tetragonal Ta$_{4}$AlSi (I422, No. 97), substitutional W on the Ta site (WTa), 1 in 16; DFT (r2SCAN); density of electronic states g(E) within roughly 0.4 eV on either side of the Fermi level 0.576 states/eV per atom
monoclinic SrNb$_{2}$V$_{2}$O$_{11}$ (Cm, No. 8), substitutional Sn on the vanadium site (Sn$_\text{V}$) (site 1 of 2), 1 in 4; r2SCAN+rVV10; total magnetic moment per cell 1 μB; largest single-site spin moment (m$_{max}$) 0.812 μB
Ca2MnBr6, S substituting for Br (next to 2 Ca and 1 Mn) in a sheet, 1 in 18; hybrid DFT (HSE06); calculated largest spacing between adjacent energy levels near the Fermi level 2.692 eV; calculated ε(lowest unoccupied) − ε(highest occupied) 1.712 eV; total magnetic moment per cell 14 μB; largest single-site spin moment (m$_{max}$) 4.582 μB
triclinic KC$_{2}$N$_{5}$H$_{4}$O$_{6}$ (P1, No. 1), isolated sheet, 2 layers; rVV10 (remark: doubtful); electron affinity 3.75 eV
monoclinic Y$_{2}$Pd$_{3}$AuZn$_{10}$ (Cm, No. 8); DFT (PBEsol) (remark: doubtful: the cell and its end members may not have kept one structure); mixing energy relative to YAu$_{2}$Zn$_{5}$ and YPd$_{2}$Zn$_{5}$ in the Immm structure -0.394 meV/atom
orthorhombic WSSe (Pnnm, No. 58), isolated sheet, 3 layers; PET-OMAD-S+D3(BJ) (machine-learned potential); energy of cleavage 0.98 J m⁻²
rhombohedral MgSnGe$_{2}$O$_{6}$ (R3, No. 146), isolated sheet, 1 layer; rVV10 (remark: doubtful); ionization potential (IP) 5.93 eV
ZnSeF (C2), (100) surface, 17.0 Å film; DFT (PBEsol); electron affinity 4.83 eV